Simulation summary

Within r2SCAN, intermetallic Ir2FeAl (Fm-3m, No. 225) is found to have a formation energy from the elements of -0.61 eV per atom.
RuPtAs (ruthenium platinum arsenide) (Fm-3m, No. 225) was studied in r2SCAN+rVV10, where its formation energy from the elements equals -0.20 eV per atom.